Simulation summary

crystal & space group & system & theory & result \\
\hline
PbSi$_{3}$C$_{6}$ & Cm, no. 8 & external pressure of 10 GPa & r2SCAN & lowest optical phonon at the zone centre (negative if imaginary) 108.0 cm⁻¹ \\
VZrS$_{3}$Te & P3m1, no. 156 & cell parameters taken from HfZrS$_{3}$Te & LDA & net magnetic moment 0.2 μB/atom \\
RhCu$_{2}$Ga & P4/mmm, no. 123 & +2% [110] uniaxial strain & OFR2 & density of states within about 0.2 eV of the Fermi level 0.239 states/eV per atom; mean Fermi velocity 6.412 10⁵ m/s; energy relative to the unstrained cell 3.913 meV/atom; uniaxial stress, positive in tension 4.512 GPa \\
ordered Mg$_{0.75}$Zn$_{0.25}$O & Pmmm, no. 47 & -1.2% isotropic strain within the (001) plane & vdW-DF2 & energy relative to the unstrained cell 3.082 meV/atom; mean in-plane stress, positive in tension -4.036 GPa \\